DFT (r2SCAN) predicts that interstitial F at the coincidence interface of C54 TiSi2(001) with Si-terminated 3C-SiC(111) (one solute atom per 0.59 nm², matched at 3:7 surface cells, rotated by 10.7°, SiC strained by 1.6% and 1%, with a the shortest axis and c the longest) (remark: this method missed its lab check; an idealized interface, with no sites tried inside the SiC) has a ΔW_sep per solute atom (Rice-Wang), solute on the TiSi2 fracture surface, negative for embrittlement of -2.17 eV and a segregation-induced change in W_sep per unit area (solute staying on the TiSi2 fracture surface) of -0.59 J/m².
DFT (r2SCAN) predicts that Si substituting for Ru at the coincidence interface of RuAl(110) with N-terminated TiN(111) (Γ = 1/1.64 atoms/nm², 13:21 interface supercell, twisted by 11.3°, TiN lattice strained 1.7% and -1.2%) (remark: this method missed its lab check; an idealized interface, with no sites tried inside the TiN; the host has moments that may be an artifact; may not be fully relaxed) has a ΔW_sep per solute atom (Rice-Wang), solute on the TiN fracture surface, negative for embrittlement of -0.36 eV and a segregation-induced change in W_sep per unit area (solute staying on the TiN fracture surface) of -0.04 J/m².
RPBE gives S substituting for Mo at the coincidence interface of tetragonal MoSi2(110) with Ti(0001) (one solute atom per 0.71 nm², matched at 4:9 surface cells, rotated by 0.1°, Ti strained by 2.8% and 2.5%) (remark: the same calculation in r2SCAN missed its lab check; an idealized interface, with no sites tried inside the Ti; the conductor would break within itself first) a ΔW_sep per solute atom (Rice-Wang), solute on the MoSi2 fracture surface, negative for embrittlement of -1.37 eV.
RPBE gives C substituted for Si at the Σ3 (111)[1-10] STGB in cubic fluorite-type NiSi2 (area per solute atom of 0.88 nm²) (remark: not checked against measurements) a Rice-Wang change in cleavage work per impurity atom (negative when embrittling), impurity at its minimum-energy site on either cleaved surface of -0.70 eV.
DFT (r2SCAN) gives Cl substituting for Co at the coincidence interface of Si-terminated CoSi2(111) with Ta-terminated WC-type TaN(0001) (Γ = 1/0.86 atoms/nm², 7:12 interface supercell, twisted by 10.9°, TaN lattice strained -2.2% and -2.2%) (remark: this method missed its lab check; an idealized interface, with no sites tried inside the TaN; the conductor would break within itself first) a ΔW_sep per solute atom (Rice-Wang), solute on the TaN fracture surface, negative for embrittlement of -4.79 eV and a segregation-induced change in W_sep per unit area (solute staying on the TaN fracture surface) of -0.90 J/m².
RPBE gives Pd at the coincidence-type interphase boundary between (111)-oriented Cu and (0001)-oriented, Ta-terminated trigonal Ta2N (Γ = 1/0.72 atoms/nm², 13:9 interface supercell, twisted by 13.9°, Ta2N lattice strained -1.2% and -1.2%) (remark: the same calculation in r2SCAN missed its lab check; an idealized interface, with no sites tried inside the Ta2N; the conductor would break within itself first) an effect of solute on work of separation, per solute atom, Rice-Wang (positive = cohesion-enhancing, negative = embrittling), Cu-side fracture surface carrying the solute of -0.02 eV.
RPBE predicts that Sb replacing Si at the coincidence heterointerface of the tetragonal polymorph of WSi2, (110) face, and the Ti-terminated (111) face of TiN (Γ = 1/0.71 atoms/nm², 4:9 interface supercell, twisted by 0.2°, TiN lattice strained 1.2% and 0.4%) (remark: the same calculation in r2SCAN missed its lab check; an idealized interface, with no sites tried inside the TiN; the conductor would break within itself first) has a ΔW_sep per solute atom (Rice-Wang), solute on the WSi2 fracture surface, negative for embrittlement of -2.27 eV.
RPBE gives Nb solute at the Σ19 (116)/[1-10] symmetrical tilt grain boundary of bcc Mo (area per solute atom of 0.61 nm²) (remark: only its sign in r2SCAN was checked against measurements) an effect of solute on work of separation, per solute atom, Rice-Wang (positive = cohesion-enhancing, negative = embrittling), without solute rearrangement to other surface sites of 0.37 eV.
DFT (PBEsol) gives N segregated to the coincidence interface between Mo(110) and body-centered cubic Ta(110) (1 solute per 0.63 nm², 9:8 surface unit cell match, twist angle 19.5°, Ta strain 1.1% and 1.1%) (remark: the same calculation in r2SCAN missed its lab check; an idealized interface, with no sites tried inside the Ta; an atom of the conductor has entered the other material) an effect of solute on work of separation, per solute atom, Rice-Wang (positive = cohesion-enhancing, negative = embrittling), Mo-side fracture surface carrying the solute of -0.41 eV.
DFT (PBEsol) predicts that N at the coincidence-site interface formed by joining Mo(110) to Ru(0001) (1 solute per 1.05 nm², 15:16 surface unit cell match, twist angle 24.7°, Ru strain 3% and 0.9%) (remark: the same calculation in r2SCAN missed its lab check; an idealized interface, with no sites tried inside the Ru) has an effect of solute on work of separation, per solute atom, Rice-Wang (positive = cohesion-enhancing, negative = embrittling), Ru-side fracture surface carrying the solute of -1.13 eV.
RPBE predicts that Al-site Mn at the [1-10] symmetric tilt Σ3 (111) grain boundary in CsCl-type RhAl (area per solute atom of 0.61 nm²) (remark: not checked against measurements; the fracture surfaces are metastable) has a Rice-Wang change in cleavage work per impurity atom (negative when embrittling), impurity at its minimum-energy site on either cleaved surface of -0.05 eV.
RPBE predicts that Cl substituting for Co at the coincidence interface of Si-terminated CoSi2(111) with bcc Ta(110) (1 solute per 1.22 nm², 5:8 surface unit cell match, twist angle 24.7°, Ta strain 0.5% and -1.5%) (remark: the same calculation in r2SCAN missed its lab check; an idealized interface, with no sites tried inside the Ta; the conductor would break within itself first) has a ΔW_sep per solute atom (Rice-Wang), solute on the CoSi2 fracture surface, negative for embrittlement of -2.91 eV.
DFT (PBEsol) predicts that Cl at the fcc Cu Σ7(111) twist grain boundary (area per solute atom of 1.16 nm²) (remark: only its sign in r2SCAN was checked against measurements) has a Rice-Wang change in cleavage work per impurity atom (negative when embrittling), impurity at its minimum-energy site on either cleaved surface of -3.02 eV.
DFT (r2SCAN) predicts that interstitial N at the metastable form of the coincidence interface of Al-terminated θ-CuAl2(001) with N-terminated WC-type TaN(0001) (Γ = 1/1.08 atoms/nm², 3:15 interface supercell, twisted by 15°, TaN lattice strained 0.1% and -3.7%) (remark: this method missed its lab check; an idealized interface, with no sites tried inside the TaN; the clean interface may be only metastable; a lower structure may exist; the fracture surfaces are metastable; the conductor would break within itself first) has a ΔW_sep per solute atom (Rice-Wang), solute on the CuAl2 fracture surface, negative for embrittlement of -0.02 eV and a segregation-induced change in W_sep per unit area (solute staying on the CuAl2 fracture surface) of 0.00 J/m².
DFT (r2SCAN) gives Mn at the (10-13)[1-210] symmetric tilt grain boundary in hcp Ru (one solute atom per 0.67 nm²) (remark: only its sign was checked against measurements; the host has moments that may be an artifact) a Rice-Wang change in cleavage work per impurity atom (negative when embrittling), impurity at its minimum-energy site on either cleaved surface of -0.69 eV and a W_sep(segregated) − W_sep(clean), solute at the lowest-energy site on either fracture surface of -0.17 J/m².
DFT (PBEsol) gives S substituting for Al at the coincidence interface of Al-terminated θ-CuAl2(001) with Ti(0001) (one solute atom per 1.08 nm², matched at 3:15 surface cells, rotated by 15°, Ti strained by 0.1% and -3.6%) (remark: the same calculation in r2SCAN missed its lab check; an idealized interface, with no sites tried inside the Ti; the partner has distorted; a lower, rearranged form isn't counted; the interface was relaxed in a higher electronic state; the conductor would break within itself first) a ΔW_sep per solute atom (Rice-Wang), solute on the CuAl2 fracture surface, negative for embrittlement of 0.27 eV.
RPBE gives the Mo-doped coincidence interface between Ru(0001) and Ti(0001) (1 solute per 1.01 nm², 16:13 surface unit cell match, twist angle 13.9°, Ti strain 2.2% and 2.2%) (remark: the same calculation in r2SCAN missed its lab check; an idealized interface, with no sites tried inside the Ti; the conductor would break within itself first) an effect of solute on work of separation, per solute atom, Rice-Wang (positive = cohesion-enhancing, negative = embrittling), Ti-side fracture surface carrying the solute of 1.85 eV.
RPBE predicts that Zn impurity at the coincidence-matched Cu(111)/Ta(110) (bcc) heterointerface (1 solute per 0.78 nm², 14:10 surface unit cell match, twist angle 10.2°, Ta strain 3.1% and -2.7%) (remark: the same calculation in r2SCAN missed its lab check; an idealized interface, with no sites tried inside the Ta; the conductor would break within itself first) has an effect of solute on work of separation, per solute atom, Rice-Wang (positive = cohesion-enhancing, negative = embrittling), Cu-side fracture surface carrying the solute of -0.10 eV.
DFT (PBEsol) predicts that interfacial Nb at coincident Mo(001)/TiN(001) (Γ = 1/0.79 atoms/nm², 8:9 interface supercell, twisted by 45°, TiN lattice strained -0.7% and -0.7%) (remark: the same calculation in r2SCAN missed its lab check; an idealized interface, with no sites tried inside the TiN) has a ΔW_sep per solute atom (Rice-Wang), solute on the TiN fracture surface, negative for embrittlement of 4.82 eV.
DFT (PBEsol) predicts that Cu at the Rh Σ3 (111)[1-10] symmetric tilt GB (fcc) (area per solute atom of 0.75 nm²) (remark: only its sign in r2SCAN was checked against measurements) has a Rice-Wang change in cleavage work per impurity atom (negative when embrittling), impurity at its minimum-energy site on either cleaved surface of -0.29 eV.
RPBE predicts that Co substituting for Al at the (101)[010] symmetric tilt grain boundary in θ-CuAl2 (one solute atom per 0.92 nm²) (remark: not checked against measurements; a lower structure of the clean boundary exists) has an effect of solute on work of separation, per solute atom, Rice-Wang (positive = cohesion-enhancing, negative = embrittling), without solute rearrangement to other surface sites of 0.71 eV.
RPBE gives C at the Σ3 (111)[1-10] symmetric tilt grain boundary in fcc Ir (one solute atom per 0.77 nm²) (remark: only its sign in r2SCAN was checked against measurements) a Rice-Wang change in cleavage work per impurity atom (negative when embrittling), impurity at its minimum-energy site on either cleaved surface of -2.15 eV.
RPBE predicts that Mo substituting for Si at the (110) twin boundary in MnP-type NiSi (one solute atom per 0.68 nm²) (remark: not checked against measurements; the fracture surfaces are metastable) has a Rice-Wang change in cleavage work per impurity atom (negative when embrittling), impurity at its minimum-energy site on either cleaved surface of -0.22 eV.
DFT (r2SCAN) gives Cl substituting for Ti at the (113) twin boundary in C54 TiSi2 (one solute atom per 0.72 nm², with a the shortest axis and c the longest) (remark: not checked against measurements; a lower, rearranged form isn't counted; the fracture surfaces are metastable) a Rice-Wang change in cleavage work per impurity atom (negative when embrittling), impurity at its minimum-energy site on either cleaved surface of -4.03 eV, a W_sep(segregated) − W_sep(clean), solute at the lowest-energy site on either fracture surface of -0.90 J/m² and a surface segregation energy from a substitutional site in bulk TiSi2, solute at its most stable site on either fracture surface (negative if bound) of -7.11 eV.
RPBE predicts that Ru on the Si site at the (112)[1-10] symmetric tilt grain boundary in C11b MoSi2 (area per solute atom of 0.82 nm²) (remark: not checked against measurements) has a Rice-Wang change in cleavage work per impurity atom (negative when embrittling), impurity at its minimum-energy site on either cleaved surface of 0.02 eV.
RPBE predicts that interstitial H at the Σ3 (112)[1-10] symmetric tilt grain boundary in fluorite CoSi2 (area per solute atom of 1.04 nm²) (remark: not checked against measurements; the fracture surfaces are metastable) has a Rice-Wang change in cleavage work per impurity atom (negative when embrittling), impurity at its minimum-energy site on either cleaved surface of -1.01 eV.
DFT (PBEsol) predicts that the As_Si substitutional defect at the coincidence-site-lattice interface of Si-terminated CoSi2(111) and Ti(0001) (1 solute per 0.86 nm², 7:12 surface unit cell match, twist angle 10.9°, Ti strain -2.2% and -2.2%) (remark: the same calculation in r2SCAN missed its lab check; an idealized interface, with no sites tried inside the Ti; the partner has distorted; the fracture surfaces are metastable; the interface was relaxed in a higher electronic state; the conductor would break within itself first) has an effect of solute on work of separation, per solute atom, Rice-Wang (positive = cohesion-enhancing, negative = embrittling), Ti-side fracture surface carrying the solute of -0.86 eV.
DFT (PBEsol) predicts that P occupying Mo sites at the coincidence-lattice interface of tetragonal MoSi2(110) against Ta-terminated TaN(0001) (WC structure) (Γ = 1/0.71 atoms/nm², 4:9 interface supercell, twisted by 0.1°, TaN lattice strained 2.8% and 2.5%) (remark: the same calculation in r2SCAN missed its lab check; an idealized interface, with no sites tried inside the TaN; the conductor would break within itself first) has a ΔW_sep per solute atom (Rice-Wang), solute on the MoSi2 fracture surface, negative for embrittlement of -0.58 eV.
DFT (r2SCAN) gives C at the coincidence interface of Ir(111) with bcc Ta(110) (one solute atom per 0.77 nm², matched at 6:5 surface cells, rotated by 19.5°, Ta strained by 0.8% and -1.3%) (remark: this method missed its lab check; an idealized interface, with no sites tried inside the Ta; the conductor would break within itself first) an effect of solute on work of separation, per solute atom, Rice-Wang (positive = cohesion-enhancing, negative = embrittling), Ta-side fracture surface carrying the solute of -1.34 eV and a solute-induced change in work of separation, with the solute on the Ta side after fracture of -0.28 J/m².
DFT (r2SCAN) predicts that interfacial Ag at coincident Cu(001)/TiN(001) (Γ = 1/0.83 atoms/nm², 13:9 interface supercell, twisted by 33.7°, TiN lattice strained 1.5% and 1.5%) (remark: this method missed its lab check; an idealized interface, with no sites tried inside the TiN) has an effect of solute on work of separation, per solute atom, Rice-Wang (positive = cohesion-enhancing, negative = embrittling), Cu-side fracture surface carrying the solute of -0.38 eV and a solute-induced change in work of separation, with the solute on the Cu side after fracture of -0.07 J/m².
DFT (r2SCAN) gives ruthenium at the coincidence-lattice interface of rhodium (111) with the (0001) face of β-phase Si3N4 (Γ = 1/1.56 atoms/nm², 25:3 interface supercell, twisted by 30°, Si3N4 lattice strained 2% and 2%) (remark: this method missed its lab check; an idealized interface, with no sites tried inside the Si3N4; the host has moments that may be an artifact) an effect of solute on work of separation, per solute atom, Rice-Wang (positive = cohesion-enhancing, negative = embrittling), Rh-side fracture surface carrying the solute of -0.10 eV and a solute-induced change in work of separation, with the solute on the Rh side after fracture of -0.01 J/m².
DFT (r2SCAN) gives Ta at the coincidence interface of Cu(111) with N-terminated WC-type TaN(0001) (one solute atom per 0.66 nm², matched at 4:3 surface cells, rotated by 30°, TaN strained by -0.6% and -0.6%) (remark: this method missed its lab check; an idealized interface, with no sites tried inside the TaN; the two sides sheared, so it depends on the coverage; the fracture surfaces are metastable) an effect of solute on work of separation, per solute atom, Rice-Wang (positive = cohesion-enhancing, negative = embrittling), Cu-side fracture surface carrying the solute of 3.01 eV and a solute-induced change in work of separation, with the solute on the Cu side after fracture of 0.73 J/m².